DFT results

NaInS2 in R-3m / r2SCAN / static relative permittivity: 13.7
rhombohedral KIO3 in R3c / r2SCAN / static relative permittivity: 9.3 [lab value: KIO3 (P1): static permittivity = 10 (293 K, at 100 kHz)]